Formula; System; Theory; Remark; r(Cl-S) at the TS, bond broken [angstrom]; Lower-bound estimate of the imaginary harmonic frequency at the transition state [cm⁻¹]
adsorbate-free rutile-type TiO2(110); etch step SOCl2(g) → Cl (on 1 Ti) + SOCl (on 1 O and 1 Ti) (SOCl2 breaking its S-Cl bond), 1.15 nm² supercell; r²SCAN+rVV10; sensitive to the slab's thickness; 2.46; 162